Calculated properties

| Formula | Case | Theory | Remark | Result |
|---|---|---|---|---|
| bare Ru(0001) surface | bis(cyclopentadienyl)cobalt adsorbed on a full inhibitor layer of bis(dimethylamino)dimethylsilane (bound by SiMe2(NMe2)2 → SiC6H17N2* + ½ H2; 1.9 per nm²), 1.57 nm² surface unit cell | r²SCAN+rVV10 | - | shortest distance from the molecule's H to an inhibitor's H 2.22 Å; height of the precursor's Co above the undisturbed layer's top heavy atom 1.3 Å; net Bader charge of the adsorbed molecule 0.02 e |
| H-covered Co(0001) (1 ML, fcc sites) | reaction Ru(tmm)(CO)3 → C7H5O3Ru* + H* (by C-H scission; Ru(tmm)(CO)3 = tricarbonyl(trimethylenemethane)ruthenium), A = 0.84 nm², P = 10 Pa | transition-state theory on optB88-vdW//r²SCAN+rVV10 | r2SCAN+rVV10 missed its lab check on sticking probabilities; another reaction may be faster; with estimated vibrations | Arrhenius activation energy of the reaction from the adsorbed state (250 °C) 2.27 eV; log10 of the rate constant of the reaction from the adsorbed state in s⁻¹ (250 °C) -10.7; log10 of the reverse rate constant in s⁻¹ (250 °C) 8.8; log10 of the reaction probability per collision (250 °C) -22.9 |
| a-HfO2 with an OH site density of 6.7 sites/nm² | tetraisopropoxohafnium adsorbed on a full inhibitor layer of aniline (bound by aniline + OH* → C6H6N* + H2O; 4.2 per nm²), less one molecule per cell,, A = 1.19 nm², P = 10 Pa | transition-state theory on rev-vdW-DF2//r²SCAN+rVV10 | not checked against measurements; crowded by its periodic images; one patch of a glass that a learned potential made; with estimated vibrations | log10 of the equilibrium fractional coverage by the intact molecule, ignoring reactions (250 °C) -8.0 |
| Si0.5Ge0.5(100), with OH on each dimer's Si and H on its Ge, on alternate sides of the row | reaction O-H* + RuO4 → O-RuO3(OH)*, 1.22 nm² cell, gas at 10 Pa | transition-state theory on r²SCAN+rVV10 | this method missed its lab check on sticking probabilities; a lower path may exist; a lower, reacted state exists; an electron probably moves on adsorption; one random arrangement of the alloy; with estimated vibrations | log10 of the prefactor of the reaction from the adsorbed state in s⁻¹ (250 °C) 12.3; log10 of the rate constant of the reaction from the adsorbed state in s⁻¹ (250 °C) 8.5 |
| OH-terminated wurtzite ZnO(0001) with a bridging hydroxyl density of 5.6 nm⁻² | reaction [C6H6N]* + MoO2Cl2 → Cl* + [C6H6N]MoO2Cl at a full inhibitor layer of aniline (bound by aniline + OH* → C6H6N* + H2O; 4.9 per nm²), 1.44 nm² surface unit cell | r²SCAN+rVV10 | not checked against measurements; other bonds change too; the polar slab has an unscreened field | reaction energy (from the separated reactants to the separated products) -0.61 eV |
| bare Mo(110) surface | reaction C5H14NSi* → CH2* + C4H12NSi* at a full inhibitor layer of (dimethylamino)trimethylsilane (bound by SiMe3(NMe2) → SiC5H14N* + ½ H2; 2.0 per nm²), 1.54 nm² surface unit cell | transition-state theory on optB88-vdW//r²SCAN+rVV10 | r2SCAN+rVV10 missed its lab check on layers' densities and losses; with estimated vibrations | Arrhenius activation energy of the forward reaction (250 °C) 0.33 eV; log10 of the rate constant of the forward reaction in s⁻¹ (250 °C) 9.4; log10 of the forward rate per site in s⁻¹, ignoring the reverse reaction (250 °C) 9.4 |
| bare (100) face of TiN | reaction AlHMe2 → C2H6Al* + H* (by C-H scission, on the surface's metal atoms; AlHMe2 = hydridodimethylaluminium) at a full inhibitor layer of butanethiol (bound by BuSH → C4H9S* + ½ H2; 5.6 per nm²), less one molecule per cell,, A = 1.78 nm², P = 10 Pa | transition-state theory on optB88-vdW//r²SCAN+rVV10 | not checked against measurements; assumes that the H is carried off; from a constrained structure, not a true saddle; other bonds change too; the inhibitors move aside, over an unknown barrier; the reference layer relaxed to a lower form; with estimated vibrations | log10 of the net rate per site in s⁻¹, ignoring competing reactions (150 °C) -4.4; log10 of the net rate per site in s⁻¹, ignoring competing reactions (250 °C) -4.0; log10 of the net rate per site in s⁻¹, ignoring competing reactions (350 °C) -3.8 |
| OH-functionalized 4H-SiC(0001) with one group on each top-layer Si atom | bis(cyclopentadienyl)ruthenium adsorbed, 0.98 nm² surface unit cell | transition-state theory on HSE06-D3(BJ)//r²SCAN+rVV10 | not checked against measurements; on the hexagonally stacked one of this polytype's two terraces | Arrhenius activation energy of molecular desorption (250 °C) 0.48 eV; log10 of the rate constant of molecular desorption in s⁻¹ (150 °C) 10.5; log10 of the rate constant of molecular desorption in s⁻¹ (250 °C) 11.6; log10 of the rate constant of molecular desorption in s⁻¹ (350 °C) 12.4; log10 of the rate constant of molecular desorption in s⁻¹ (450 °C) 12.9 |
| bare Ir(111) surface | reaction MoO2Cl2 → MoO2Cl* + Cl* at a full inhibitor layer of aniline (bound by aniline → aniline*; 1.3 per nm²), less one molecule per cell,, A = 1.59 nm², P = 10 Pa | transition-state theory on rev-vdW-DF2//r²SCAN+rVV10 | not checked against measurements; an unconfirmed saddle; with estimated vibrations | Arrhenius activation energy of the reaction from the adsorbed state (400 °C) 0.54 eV; log10 of the rate constant of the reaction from the adsorbed state in s⁻¹ (400 °C) 9.2; log10 of the reverse rate constant in s⁻¹ (400 °C) 7.5; log10 of the forward rate per site in s⁻¹, ignoring the reverse reaction (400 °C) 4.2 |
| bare Cu(100) surface | RuO4 adsorbed, 1.01 nm² surface unit cell | RPBE//r²SCAN+rVV10 | not checked against measurements | molecular adsorption energy (negative if bound) -1.23 eV |
| amorphous Si3N4 with 4.3 NH2 and 4.3 NH per nm² | reaction N-H* + Hf(NMe2)4 → N-Hf(NMe2)3* + HNMe2 (Hf(NMe2)4 = tetrakis(dimethylamido)hafnium) at a full inhibitor layer of 1,2-ethanedithiol (bound by ethanedithiol + NH2* → C2H5S2* + NH3; 3.4 per nm²), 1.16 nm² cell | optB88-vdW//r²SCAN+rVV10 | not checked against measurements; an unconfirmed saddle; its edge-sharing tetrahedra may be unusually reactive; one patch of a glass that a learned potential made; the reference layer relaxed to a lower form; the slab has a lower form | transition-state energy (relative to the separated reactants) 1.06 eV; activation barrier (from the adsorbed state) 2.07 eV; shift of the transition-state energy by the inhibitor (inhibited less uninhibited surface, each at its best site) 2.00 eV |
| a-Al2O3 with an OH site density of 7.2 sites/nm² | reaction O-H* + MoO2Cl2 → O-MoO2Cl* + HCl at a full inhibitor layer of pinacolborane (bound by HBpin + H* → BC6H12O2* + H2; 2.7 per nm²), 1.11 nm² surface unit cell | rev-vdW-DF2//r²SCAN+rVV10 | not checked against measurements; one patch of a glass that a learned potential made; the slab has a lower form | reaction energy (from the separated reactants to the adsorbed products) 0.27 eV; reaction energy (from the separated reactants to the separated products) 0.30 eV |